MoO2Br2 adsorbed on Mo(321) precovered with 7.2 CO per nm², 1.11 nm² cell by RPBE//rev-vdW-DF2 (remark: the same calculation in rev-vdW-DF2 missed its lab check on clean surfaces; the layer rearranges into a higher form than its reference, and a lower one may exist; it may split as it lands; an adsorbed state may be short-lived) => change in adsorption energy from the clean surface (positive if weaker) 1.96 eV
CH3CHI adsorbed on Ru(0001) precovered with 1.9 (MeCp) per nm², 1.59 nm² cell by optB88-vdW//rev-vdW-DF2 (remark: the same calculation in rev-vdW-DF2 missed its lab check on clean surfaces; an adsorbed state may be short-lived; the clean surface's cell may differ in width) => change in adsorption energy from the clean surface (positive if weaker) -0.01 eV